Q: What does ωB97M-V//r2SCAN+rVV10 give for the ligand transfer F* + PCl3 → Cl* + PFCl2, which hands Cl to a top Si atom (originally bonded to 3 O and 1 F) on crystalline SiO₂ in the α-cristobalite form, (101) face, with 4.9 F atoms/nm² (1.63 nm² cell) (remark: not checked against measurements)?
A: The E_ads before reaction (negative = bound) is -0.37 eV, the energy of reaction between the separated reactants and the separated products is 0.15 eV, the energy of reaction from the isolated reactants to the adsorbed products, without desorption is -0.08 eV and the desorption energy (E_des) of the gas-phase product is 0.24 eV.